Calculated properties

Task: estimate the RPBE + dilute-defect thermodynamics result for Al2Sc in Fd-3m (Al-rich by 0.2 at.%) (remark: the same calculation in r2SCAN missed its lab check on diffusion in compounds; a lower path may exist).
Answer: effective activation energy at 300 °C of diffusion by the Al interstitial, formation plus migration 3.26 eV and effective activation energy at 300 °C of diffusion by the Sc interstitial, formation plus migration 6.04 eV

Task: estimate the RPBE + dilute-defect thermodynamics result for RhAl in Pm-3m (Al-rich by 0.2 at.%) (remark: the same calculation in r2SCAN missed its lab check on diffusion in compounds; a lower path may exist).
Answer: effective activation energy at 300 °C of diffusion by the Al interstitial, formation plus migration 6.60 eV

Q: What does PBEsol + dilute-defect thermodynamics give for HfAl in Cmcm (0.2 at.% excess Al) (remark: the same calculation in r2SCAN missed its lab check on diffusion in compounds)?
A: The effective activation energy at 300 °C of diffusion by the Al interstitial, formation plus migration (along b) is 3.97 eV.

Task: estimate the PBEsol + dilute-defect thermodynamics result for Al3V in I4/mmm (0.2 at.% excess Al, D022 structure) (remark: the same calculation in r2SCAN missed its lab check on diffusion in compounds; a lower path may exist).
Answer: effective activation energy at 300 °C of diffusion by the Al interstitial, formation plus migration (along c) 5.56 eV and effective activation energy at 300 °C of diffusion by the V interstitial, formation plus migration (along c) 8.13 eV